Computed values

parallel bilayer of GaSe-type AlSe on ZrS2 in AbC CaaC stacking, sites lettered from the bottom, anions in capitals, strained to a common lattice
functional: r2SCAN+rVV10
remark: not checked against measurements
energy relative to AbC AbbA stacking: 67.74 meV per unit cell
van der Waals gap (distance between facing atomic planes): 3.736 Å
ΔV (top vacuum − bottom vacuum): 135.2 mV

bilayer of GaSe-type GaInSe2 (Se-In-Ga-Se from the bottom) on ZrSe2 in AbC CaaC stacking, sites lettered from the bottom, anions in capitals, strained to a common lattice
functional: LDA
remark: not checked against measurements
energy relative to AbC AbbA stacking: 74.61 meV per unit cell
van der Waals gap (distance between facing atomic planes): 3.526 Å
ΔV (top vacuum − bottom vacuum): 412.5 mV

bilayer of GaSe-type GaInS2 (S-In-Ga-S from the bottom) on ZrS2 midway between AbC AbbA and AbC BccB stacking, sites lettered from the bottom, anions in capitals, strained to a common lattice
functional: HSE06-D3(BJ) on r2SCAN+rVV10 geometries
remark: not checked against measurements; sensitive to the layer spacing, which this method didn't relax
energy relative to AbC AbbA stacking: 28.42 meV per unit cell

a bilayer of GaSe-type GaInSe2 (Se-Ga-In-Se from the bottom) on SnSe2 midway between AbC AbbA and AbC BccB stacking, sites lettered from the bottom, anions in capitals, strained to a common lattice
functional: HSE06-D3(BJ) on r2SCAN+rVV10 geometries
remark: not checked against measurements; sensitive to the layer spacing, which this method didn't relax
energy relative to AbC AbbA stacking: 31.57 meV per unit cell